Computed values

Cr4AlPbC2 (space group P-6m2) by PBEsol → N(E) within ~0.2 eV of EF 0.954 states/eV per atom, near-EF spin polarization 2.21 %, largest local magnetic moment (spin contribution) 0.744 μB
InNbCSn (space group #156), at 0.5 GPa by LDA → N(E) within ~0.2 eV of EF 0.480 states/eV per atom, ⟨vF⟩ 3.543 10⁵ m/s
Ag by PBEsol (remark: doubtful) → N(E) within ~0.2 eV of EF 0.264 states/eV per atom
NbZrTaO6 (space group #156) by PBEsol → N(E) within ~0.2 eV of EF 0.747 states/eV per atom
K2TiMoO6 (space group P4/mmm), at 20 GPa by r2SCAN → N(E) within ~0.2 eV of EF 0.087 states/eV per atom
LaPb3 (space group #221) by PBEsol → N(E) within ~0.2 eV of EF 0.667 states/eV per atom, G_VRH 23.99 GPa, aggregate Young's modulus Y (VRH) 62.86 GPa, elastic tensor component C11 76.24 GPa, elastic tensor component C12 44.66 GPa, elastic tensor component C44 31.75 GPa
TaCr4C5 (space group #166) by MS2 → N(E) within ~0.2 eV of EF 0.760 states/eV per atom
Ru4SiGe (space group P-6m2) by r2SCAN+rVV10 → N(E) within ~0.2 eV of EF 0.889 states/eV per atom, near-EF spin polarization -48.21 %, largest local magnetic moment (spin contribution) 1.134 μB
NaAgSe (space group #47), at 15 GPa by LDA (VWN) → N(E) within ~0.2 eV of EF 0.270 states/eV per atom
ScTaP2 (space group #164) by PBE → N(E) within ~0.2 eV of EF 0.323 states/eV per atom
NbTaSi2 (space group #65) by PBE (remark: doubtful) → N(E) within ~0.2 eV of EF 0.453 states/eV per atom
Ru3Pt (space group P-6m2) by TPSS → N(E) within ~0.2 eV of EF 1.045 states/eV per atom
HgTiNSb (space group #156), at 2 GPa by r2SCAN (remark: doubtful) → N(E) within ~0.2 eV of EF 0.096 states/eV per atom
Rb2PdAgF6 (space group #139) by r2SCAN → N(E) within ~0.2 eV of EF 0.359 states/eV per atom
FeNiB (space group #69) by SCAN → N(E) within ~0.2 eV of EF 0.553 states/eV per atom, near-EF spin polarization -41.31 %, largest local magnetic moment (spin contribution) 2.305 μB
A15 V3Co, +1.6% biaxial strain in the (001) plane, other dimensions held by PBEsol (remark: doubtful) → N(E) within ~0.2 eV of EF 0.791 states/eV per atom, strain-induced change in total energy 10.32 meV per atom
Pd3Li (space group #221), on the lattice of Pd3Sn by revPBE → N(E) within ~0.2 eV of EF 1.208 states/eV per atom, ⟨vF⟩ 2.751 10⁵ m/s
CsLuMn2O6 (space group #187), at 6 GPa by PBEsol → N(E) within ~0.2 eV of EF 0.353 states/eV per atom, near-EF spin polarization 64.29 %, largest local magnetic moment (spin contribution) 2.267 μB
SrSnNbTiO6 (space group #216) by r2SCAN+rVV10 → N(E) within ~0.2 eV of EF 0.262 states/eV per atom
LuAsSe2Te2 (space group P-6m2) by r2SCAN → N(E) within ~0.2 eV of EF 0.719 states/eV per atom
VWS2Se2, nanosheet, on the lattice of NbWS2Se2 by PBEsol → N(E) within ~0.2 eV of EF 0.553 states/eV per atom
MoRh (space group #166), +2% biaxial strain in the (0001) plane, other dimensions held by PBE+SOC → N(E) within ~0.2 eV of EF 0.941 states/eV per atom, ⟨vF⟩ 5.646 10⁵ m/s
PtNi3Ti2Si2 (space group Pm), -1.2% uniaxial strain along [001] by PBEsol → N(E) within ~0.2 eV of EF 0.469 states/eV per atom, strain-induced change in total energy 0.376 meV per atom, uniaxial normal stress (compression negative) -0.874 GPa
NbPC (space group #166) by rev-vdW-DF2 → N(E) within ~0.2 eV of EF 0.509 states/eV per atom
NbW (space group #65) by PBEsol → N(E) within ~0.2 eV of EF 0.676 states/eV per atom
Co2Si (space group #194), at 6 GPa by LDA → N(E) within ~0.2 eV of EF 0.863 states/eV per atom
Au2CuIn (space group #123), +3% biaxial strain in the (001) plane by MS2 → N(E) within ~0.2 eV of EF 0.290 states/eV per atom, ⟨vF⟩ 11.70 10⁵ m/s
CsCl-type CoAl by r2SCAN → N(E) within ~0.2 eV of EF 0.386 states/eV per atom
Au4SnSb (space group R3), at 8 GPa by r2SCAN → N(E) within ~0.2 eV of EF 0.334 states/eV per atom
Pb5C4Ge (space group #160), at 0.5 GPa by PBEsol → N(E) within ~0.2 eV of EF 0.192 states/eV per atom
CsNSe (space group #38) by r2SCAN → N(E) within ~0.2 eV of EF 0.881 states/eV per atom, ⟨vF⟩ 3.195 10⁵ m/s
NbP (space group #187), -1.5% biaxial strain in the (0001) plane by WC → N(E) within ~0.2 eV of EF 0.213 states/eV per atom, ⟨vF⟩ 3.144 10⁵ m/s